DFT results

[GGA-PBE] CsSmMnSe₃ [Cmcm, no. 63] (remark: 4f moments left out): net magnetic moment μ = 0.00 μB per atom
[rev-vdW-DF2] silver tetrachloroaurate [I4/m, no. 87]: net magnetic moment μ = 0.00 μB per atom
[r²SCAN] YCuS₂ [P2₁/c, no. 14]: net magnetic moment μ = 0.00 μB per atom
[r²SCAN+U] Ag3Co2F7 [Fmm2]: net magnetic moment μ = 0.00 μB per atom
[r²SCAN+rVV10] Si(NH3)H4 [R3m]: net magnetic moment μ = 0.00 μB per atom
[r²SCAN+D4] H₃IO₂ [P-1, no. 2]: net magnetic moment μ = 0.00 μB per atom
[r²SCAN+rVV10] SrZr(BO3)2 [R-3]: net magnetic moment μ = 0.00 μB per atom
[r²SCAN] CsFeMo₂O₈ [P-3m1, no. 164]: net magnetic moment μ = 0.00 μB per atom
[GGA-PBE] Y₅Co₂C₈Cl₂ [Pm, no. 6]: net magnetic moment μ = 0.00 μB per atom
[r²SCAN+rVV10] RbSrCl3 [Cmcm]: net magnetic moment μ = 0.00 μB per atom
[GGA-PBE] SiB₃N₄ [P-3m1, no. 164]: net magnetic moment μ = 0.00 μB per atom
[r²SCAN] Li4Al3H12(BH4) [I-4]: net magnetic moment μ = 0.00 μB per atom
[r²SCAN+D4] MoSeS [P3m1]: net magnetic moment μ = 0.00 μB per atom
[r²SCAN+U] Mn₄SiO₆ [I-4, no. 82]: net magnetic moment μ = 0.00 μB per atom
[r²SCAN] YbYSc₂O₆ [P2₁/m, no. 11]: net magnetic moment μ = 0.10 μB per atom
[r²SCAN+U] K2NiF4-type K2CoF4 [I4/mmm]: net magnetic moment μ = 0.00 μB per atom